Simulation summary

compound & symmetry & system & functional & remark & result \\
\hline
AlGaSeSTe & Cc & - & HSE06 & - & formation energy -0.79 eV/atom \\
SbTe & P-3m1 & Li substitutional on Sb (site 2 of 3), 1 in 24 & BEEF-vdW & doubtful: it includes the strain energy of another functional's geometry & substitution energy -1.00 eV \\
CdZn5S6 & Cm & - & N12-SX & - & calculated widest gap near the Fermi level 3.211 eV; calculated gap between filled and empty levels 3.211 eV \\
PZO & R-3 & - & TM & - & hole mass (harmonic mean over directions) 0.819 m_e \\
K2B4BiPO12 & P-1 & - & r2SCANh & - & calculated band gap 3.33 eV \\
MgLa2GeO6 & R-3 & Nb substitutional on Ge, 1 in 4 & r2SCAN+rVV10 & - & net spin moment of the cell 1 μB; largest spin moment on one atom 0.445 μB \\
strontium oxide SrO3 & Aea2 & (100) slab, 11.7 Å film & HSE06 & - & calculated smallest direct gap 4.459 eV \\
Sr-Zn-Sn compound Sr3Zn2Sn2 & Immm & (100) slab, 11.4 Å film & BEEF-vdW & - & density of states within about 0.2 eV of the Fermi level 0.697 states/eV per atom \\